Simulation summary

formula	system	method	remark	result
non-crystalline In–Ga–Zn oxide with [In]:[Ga]:[Zn] = 1:2:1	Ga atom (bonded to 4 O; 3.09 Å from the defect) at interstitial H (charge -1; as a hydroxyl; nearest metals Zn at 2.2 Å, Ga at 2.2 Å, In at 2.7 Å, Zn at 2.8 Å and Ga at 3.1 Å)	HSE06 on r2SCAN geometries	such values missed their lab check; a learned potential made the glass; metals trap two of the electrons, and in HSE06 such forms are almost never as stable as charge +1	quadrupole coupling C_Q of ⁷¹Ga 9.2 MHz
amorphous Ga-Zn-O with Ga:Zn = 5:1	Ga atom (bonded to 5 O; 3.21 Å from the defect) at an O vacancy (charge +2; the missing O was bonded to 2 Ga and 1 Zn; nearest metals Zn at 2.1 Å, Ga at 2.4 Å, Ga at 2.6 Å, Ga at 2.9 Å and Ga at 3.2 Å)	DFT-r2SCAN	such values missed their lab check; a learned potential made the glass	quadrupole coupling C_Q of ⁷¹Ga 13.0 MHz; field-gradient asymmetry η 0.69
non-crystalline In–Ga–Zn oxide with [In]:[Ga]:[Zn] = 1:4:1	Ga atom (bonded to 4 O; 3.60 Å from the defect) at an O vacancy (charge +2; the missing O was bonded to 3 Ga; nearest metals Ga at 1.7 Å, Ga at 2.3 Å, Ga at 2.3 Å, Ga at 3.4 Å and Ga at 3.6 Å)	LAK on r2SCAN geometries	such values missed their lab check; a learned potential made the glass	quadrupole coupling C_Q of ⁷¹Ga 29.7 MHz
amorphous In-Ga oxide (In:Ga = 1:2)	Ga atom (bonded to 4 O at 1.85 to 1.89 Å), defect-free, quenched sample 7	HSE06 on r2SCAN geometries	such values missed their lab check; a learned potential made the glass	quadrupole coupling C_Q of ⁷¹Ga -16.5 MHz
Ga2O3 in the amorphous state	Ga atom (bonded to 4 O; 3.34 Å from the defect) at an O vacancy (charge +2; the missing O was bonded to 3 Ga; nearest metals Ga at 1.9 Å, Ga at 2.4 Å, Ga at 2.7 Å, Ga at 3.0 Å and Ga at 3.2 Å)	HSE06 on r2SCAN geometries	such values missed their lab check; a learned potential made the glass	quadrupole coupling C_Q of ⁷¹Ga 13.0 MHz
amorphous Ga-Zn-O with Ga:Zn = 1:1	Ga atom (bonded to 4 O; 3.98 Å from the defect) at interstitial H (charge -1; as H on metal; nearest metals Ga at 1.5 Å, Zn at 2.1 Å, Ga at 2.7 Å, Zn at 2.9 Å and Ga at 3.1 Å)	HSE06 on r2SCAN geometries	such values missed their lab check; a learned potential made the glass; usually not the lowest form at this charge	quadrupole coupling C_Q of ⁷¹Ga 11.2 MHz
amorphous Ga-Zn oxide (Ga:Zn = 2:1)	Ga atom (bonded to 4 O; 3.84 Å from the defect) at interstitial H (charge -1; as a hydroxyl; nearest metals Ga at 2.4 Å, Ga at 2.6 Å, Ga at 2.9 Å, Zn at 3.0 Å and Ga at 3.1 Å)	DFT-r2SCAN	such values missed their lab check; a learned potential made the glass; metals trap two of the electrons	quadrupole coupling C_Q of ⁷¹Ga 24.7 MHz; field-gradient asymmetry η 0.49
amorphous In-Ga oxide (In:Ga = 1:5)	Ga atom (bonded to 4 O; 3.50 Å from the defect) at interstitial H (charge -1; as H on metal; nearest metals Ga at 1.6 Å, Ga at 2.9 Å, In at 3.4 Å, In at 3.4 Å and Ga at 3.5 Å)	HSE06 on r2SCAN geometries	such values missed their lab check; a learned potential made the glass; usually not the lowest form at this charge	quadrupole coupling C_Q of ⁷¹Ga 12.7 MHz
amorphous In-Ga oxide (In:Ga = 1:1)	Ga atom (bonded to 4 O; 3.93 Å from the defect) at an O vacancy (charge 0; the missing O was bonded to 3 In and 1 Ga; nearest metals Ga at 1.6 Å, In at 2.1 Å, In at 2.6 Å, In at 2.6 Å and Ga at 3.6 Å)	LAK on r2SCAN geometries	such values missed their lab check; a learned potential made the glass	quadrupole coupling C_Q of ⁷¹Ga 20.1 MHz
non-crystalline In–Ga–Zn oxide with [In]:[Ga]:[Zn] = 2:3:1	Ga atom (neighbours O at 1.84, 1.90 and 1.91 Å; H at 1.53 Å; nearest metal Ga at 2.87 Å; 1.53 Å from the defect) at an O vacancy with one H 3.9 Å away (charge -1; as H on metal; the missing O was bonded to 1 In, 2 Ga and 1 Zn; the metals nearest to the vacant site are Zn at 1.5 Å, Ga at 1.8 Å, Ga at 2.1 Å, Zn at 2.6 Å and In at 3.6 Å)	HSE06 on r2SCAN geometries	such values missed their lab check; a learned potential made the glass; metals trap two of the electrons, and in HSE06 such forms are almost never as stable as charge +1	quadrupole coupling C_Q of ⁷¹Ga -38.8 MHz; field-gradient asymmetry η 0.79
non-crystalline In–Ga–Zn oxide with [In]:[Ga]:[Zn] = 3:2:1	Ga atom (bonded to 4 O; to 5 O without the defect; 2.28 Å from the defect) at an O vacancy (charge +2; the missing O was bonded to 1 In, 1 Ga and 2 Zn; nearest metals Ga at 2.3 Å, Zn at 2.3 Å, Zn at 2.5 Å, In at 2.6 Å and Zn at 3.1 Å)	DFT-r2SCAN	such values missed their lab check; a learned potential made the glass	quadrupole coupling C_Q of ⁷¹Ga -19.0 MHz; field-gradient asymmetry η 0.58
amorphous Ga-Zn-O with Ga:Zn = 1:5	Ga atom (with a share of the trapped electrons; neighbours O at 1.89, 1.90 and 1.91 Å; nearest metal Zn at 2.59 Å; 1.6 Å from the defect) at an O vacancy with one H 2.5 Å away (charge -1; as H on metal; the missing O was bonded to 1 Ga and 3 Zn; the metals nearest to the vacant site are Ga at 1.6 Å, Zn at 1.6 Å, Zn at 1.7 Å, Zn at 2.5 Å and Ga at 3.2 Å)	HSE06 on r2SCAN geometries	such values missed their lab check; a learned potential made the glass; metals trap two of the electrons, and in HSE06 such forms are almost never as stable as charge +1	quadrupole coupling C_Q of ⁷¹Ga -20.7 MHz; field-gradient asymmetry η 0.55
amorphous In-Ga-O with In:Ga = 3:1	Ga atom (bonded to 5 O; to 6 O without the defect; 2.10 Å from the defect) at an O vacancy (charge 0; the missing O was bonded to 3 In and 1 Ga; nearest metals In at 1.8 Å, In at 2.0 Å, Ga at 2.1 Å, In at 2.7 Å and Ga at 3.7 Å)	DFT-r2SCAN	such values missed their lab check; a learned potential made the glass; it may ionize in a larger cell	quadrupole coupling C_Q of ⁷¹Ga 13.4 MHz; field-gradient asymmetry η 0.84